| Crystal | Symmetry | System | Theory | Distance r(F–Zn) to the 2 nearest Zn atoms adjacent to F or to its site before relaxation [angstrom] | F–Zn stretching force constant for the 2 nearest Zn atoms among the neighbors of F and of its initial site [eV/Å²] | F–Zn distance for the 3rd nearest Zn atom among the neighbors of F and of its initial site [angstrom] | F–Zn stretching force constant for the 3rd nearest Zn among the neighbors of F and of its initial site [eV/Å²] | Distance r(F–Zn) to the 4th nearest Zn (counting atoms neighbouring F or its site before relaxation) [angstrom] | F–Zn stretching force constant for the 4th nearest Zn among the neighbors of F and of its initial site [eV/Å²] |
|---|---|---|---|---|---|---|---|---|---|
| ZnTe (zinc telluride) | No. 216 | F incorporated on the Te sublattice (F_Te), charge +1, F relaxed off the site | PBEsol | 2.01 | 3.5 | 3.78 | -0.2 | 3.79 | -0.2 |